First-principles data

ScBeCF (R-3m) | rev-vdW-DF2 | density 3.36 g/cm^3 | energy relative to the most stable decomposition products -16 meV/atom
SiTe (C2/m) | r2SCAN+rVV10 | density 4.16 g/cm^3 | energy relative to the most stable decomposition products 118 meV/atom | E_coh per atom 3.62 eV per atom | D(EF) 0.11 per eV per atom